Simulation summary

| formula | symmetry | system | theory | remark | result |
|---|---|---|---|---|---|
| a free-standing (101) film of 6 cation layers cut from tetragonal (P42/nmc) Hf0.5Zr0.5O2 | - | indexed on a 3.6 × 3.6 × 5.2 Å cell, Hf and Zr in alternate planes, with 2 H2O taken up on each face, doped with 1 La for Hf and 1 interstitial H per 45 Å² cell, dopants in the middle layers | LDA on r2SCAN+rVV10 geometries | not checked against measurements; sensitive to the arrangement of H; its sign can depend on which middle layer the dopants took | change on doping in the vacuum-level step (face with the higher vacuum level before doping minus face with the lower vacuum level before doping) 0.64 eV |
| GaN | - | Beᵢ–As(N) pair, q = +2 | r²SCAN | - | Bader charge of Ga (one atom 3.1 Å from the defect's centre) 1.43 e; Bader charge of Ga (one atom 3.5 Å from the defect's centre, the lower in value of 2 sorts there) 1.45 e; Bader charge of Ga (mean over 2 atoms 3.5 Å from the defect's centre, the higher in value of 2 sorts there) 1.59 e; Bader charge of N (one atom 4.2 Å from the defect's centre) -1.60 e |
| the gas-phase protolysis WHF5 + H2 → WH2F4 + HF | - | - | ωB97M-V//ωB97X-D3(BJ) | this method missed its lab check on transition metals' reaction enthalpies | reaction enthalpy at 298 K 76.9 kJ/mol; Gibbs energy of reaction at 100 °C and 1 bar 71.5 kJ/mol; Gibbs energy of reaction at 200 °C and 1 bar 70.1 kJ/mol; Gibbs energy of reaction at 300 °C and 1 bar 68.8 kJ/mol; Gibbs energy of reaction at 400 °C and 1 bar 67.7 kJ/mol |
| the reaction Rh(CH2CHCH2)(CO)2* + H* → Rh(CO)2* + CH3CHCH2* on Si-terminated MnP-type RhSi(011) (axes b < a < c) precovered with 12.6 H per nm² | - | 1.58 nm² cell | r2SCAN+rVV10//rev-vdW-DF2 | the same calculation in rev-vdW-DF2 missed its lab check on clean surfaces' barriers; the layer rearranges into a higher form than its reference, and a lower one may exist; the barrier may be too low, as DFT didn't follow the whole path; DFT didn't follow the whole path | activation barrier from the separately adsorbed reactants 1.15 eV |
| bare tetragonal SrTiO3(001), SrO-ended | - | ordered monolayer of the alcohol C4H10O (R-OH → RO* + H*, R = butyl, H* on a surface anion), 1-molecule cell, 3.3 molecules/nm² | rev-vdW-DF2 | - | number of gauche bonds in the tails 0 per cell; mean number of bonds to the surface 2 per molecule; mean bond length from the molecule's O to the surface's Sr 2.57 Å |
| Ge | - | Crᵢ defect, defect charge +1, spin magnetic moment 5 μB | GGA-PBEsol | the host's gap nearly or wholly closes in this functional; rough, as an atom is too loosely held to be harmonic; sensitive to a small gap between the defect's levels | stretching force constant between Cr and Ge (the 4 nearest Ge) 3.7 eV/Å²; stretching force constant between Cr and Ge (the 5th to 10th nearest Ge) 0.9 eV/Å² |
| 2H-WS₂ | P6₃/mmc, no. 194 | Hᵢ–Cl(S) pair, 2H polytype, at the measured lattice, charge 0, Cs symmetry, local vibrational mode: the highest of 6, mainly a stretch of W-H | r²SCAN | - | isotope shift of the harmonic wavenumber (D in place of the defect's H) -679.8 cm-1; harmonic H/D wavenumber ratio (D in place of the defect's H) 1.410 |
| a 2-atom Re cluster on monolayer MoTe2 | - | unreacted with the surface | GGA-PBEsol | the same calculation in r2SCAN+rVV10 missed its lab check; rests on an intact structure that is metastable against reacting with the surface | energy of the heaped or upright form less the flat-lying form -0.58 eV |
| amorphous Ga-Zn-O with Ga:Zn = 1:2 | - | hydroxyl's O at interstitial H (charge +1) | LAK ΔSCF on r2SCAN geometries | a learned potential made the glass; without the cell's charged background, about 0.2 eV higher per unit of positive charge; most sites include a lasting rearrangement of the glass | core-level O 1s binding-energy shift (relative to its element's mean in the defect-free film, mean over 27 sites) 1.46 eV; core-level O 1s binding-energy shift (relative to its element's mean in the defect-free film, lowest of 27 sites) 0.71 eV; core-level O 1s binding-energy shift (relative to its element's mean in the defect-free film, highest of 27 sites) 2.51 eV; core-level O 1s binding-energy shift (relative to its element's mean in the defect-free film, mean over the 7 sites where it's bonded to 1 Ga and 1 Zn) 1.34 eV; core-level O 1s binding-energy shift (relative to its element's mean in the defect-free film, mean over the 6 sites where it's bonded to 1 Ga and 2 Zn) 1.68 eV; core-level O 1s binding-energy shift (relative to its element's mean in the defect-free film, mean over the 3 sites where it's bonded to 2 Zn) 0.80 eV |
| BAs | F-43m | C on As's site at the As core of the 30° Shockley partial, Burgers vector 1/6⟨112⟩, line along ⟨110⟩, glide plane (111), core structure: glide set, with its core atoms paired along the line, one defect per 13.5 Å of line | HSE06 on r2SCAN geometries | the same calculation in r2SCAN missed its lab check in Si; includes the potential of a charged line, which depends on the cell | binding energy to the dislocation (positive if they attract, Fermi level 0.12 eV above the valence band) 0.89 eV; binding energy to the dislocation (positive if they attract, Fermi level 1.16 eV above the valence band) 0.89 eV |
| hydroxylated α-Al₂O₃(0001) with a bridging OH density of 15.3 nm⁻² | - | band of the Mo-Cl stretch of Cl bonded to Mo (3 modes per cell) at the reacting site after the step O-H* + MoCl5 → O-MoCl4* + HCl, lateral cell size 1.4 nm² | GGA-PBEsol | such values missed their lab check in r2SCAN+rVV10; the product may have lower forms; less sure, as it couples to atoms that were held | harmonic wavenumber (intensity-weighted mean) 353 cm-1 |
| Al₂O₃ layer on the (0001) surface of GaN | - | Ga atom (bonded to 1 O at 1.89 Å and 3 N at 1.95 to 1.96 Å; 2.3 Å from the defect's centre; 0.7 Å into the GaN from the interface at the Ga face (0001) of GaN) at interstitial H (charge +1; 2.2 Å into the GaN from the interface at the Ga face (0001) of GaN) in a stack | r2SCAN ΔSCF on HSE06 geometries | atoms' shifts narrowly missed their lab check; one small model of the interface; the glass has partly ordered | core-level Ga 2p binding-energy shift (relative to the mean line inside the GaN without the defect) 0.82 eV |